Simulation summary

Formula  Method  O-H distance in the transition state (breaking bond) [Å]  H-O distance in the transition state (forming bond) [Å]  Magnitude of the transition state's imaginary frequency (rigid slab) [cm-1]  Net Bader charge on the adsorbate in the transition state [e]
H2O(ad) + O(ad) → 2 OH(ad) on (111)-oriented Mo  rev-vdW-DF2  1.13  1.32  314  -1.12